Simulation summary

When Sr4Te3I2 in C2/m is calculated with r2SCAN+rVV10, the calculated least direct gap with spin-orbit coupling is 2.59 eV.